DFT results

formula	symmetry	system	theory	remark	result
aqueous conversion of [Pb(NH3)(OH)(H2O)2]⁺ (distorted seesaw, singlet) to [Pb(NH3)(OH)(H2O)]⁺ (trigonal pyramidal, singlet)	-	balancing H2O in the liquid state	LC-ωPBE-D3(BJ)/SMD//B3LYP-D4 with no outer waters	not checked against measurements	standard ΔG at 25 °C -4.4 kJ/mol
antipolar o-ZrO2 (Pbca) with 3.12% Ba cation substitution compensated by 1.56% vacancies on the O sublattice	-	Zr31BaO63 SQS supercell, one configuration, matched to the polar phase's (001) plane at 0% biaxial strain, own lowest-energy orientation	r2SCAN+rVV10	not checked against measurements	energy difference from the polar Pca2_1 film, E − E_film(Pca2_1) -13.1 meV per formula unit
gaseous Zn(C2H5)(dmap)	-	10 Pa in 100 Pa of N2, dmap: 1-dimethylamino-2-propoxide	unimolecular rate theory on PBE0-D3(BJ)	the same calculation in ωB97M-V missed its lab check on main-group rates	common logarithm of the total one-step unimolecular decomposition rate constant, in s⁻¹, at 100 °C -6.7; common logarithm of the total one-step unimolecular decomposition rate constant, in s⁻¹, at 200 °C -2.4; common logarithm of the total one-step unimolecular decomposition rate constant, in s⁻¹, at 300 °C 0.4; common logarithm of the total one-step unimolecular decomposition rate constant, in s⁻¹, at 400 °C 2.4; temperature at which the total single-step unimolecular decomposition rate constant reaches 0.01 s⁻¹ 215 °C
gaseous B(CH2SiMe3)Cl2	-	name: dichloro(trimethylsilylmethyl)borane	ωB97M-V//ωB97X-D3(BJ)	not checked against measurements; the ion is at best metastable	adiabatic EA -0.08 eV; anion vertical electron detachment energy (VEDE) 1.03 eV
gas-phase reaction ZnH(SiH3) → Zn + SiH4	-	-	CCSD(T)//PBE0-D3(BJ)	not checked against measurements	heat of reaction at 298 K (ΔH, negative if exothermic) -2.0 kJ/mol
Ta	Im-3m	interstitial O, most stable site, O next to 6 Ta, O taken from H2O with release of H2	RPBE on rescaled r2SCAN geometries	the same calculation in r2SCAN missed its lab check on heats of solution	heat of solution without zero-point correction -0.91 eV; solution energy E_sol with r²SCAN ZPE -1.12 eV
wurtzite AlN	-	P_N, charge +1, spin 1/2, about C3v symmetry, nucleus: N with 4 Al at 1.88 to 1.91 Å, 3.15 Å from the atom with the most spin, mean of 3 alike	HSE06	-	site-projected net spin of p character (PAW sphere) 0.031 electrons
ordered Hf0.5Zr0.5O2	Pc	N_O, polar orthorhombic phase, Hf and Zr in alternate (001) planes, charge 0, spin 1/2, on the O site with 2 Hf and 1 Zr at a mean 2.11 Å, about C1 symmetry, nucleus: O with 2 Zr at 2.13 to 2.26 Å and 2 Hf at 2.14 to 2.24 Å, 2.78 Å from the atom with the most spin	PBEsol on HSE06 geometries	this charge is never the stable one	¹⁷O A_iso -9.06 MHz; anisotropic ¹⁷O hyperfine coupling constant b (A∥ = a + 2b) -4.98 MHz; quadrupolar coupling constant χ of oxygen-17 -1.56 MHz; Voronoi atomic spin population ρ 0.031 electrons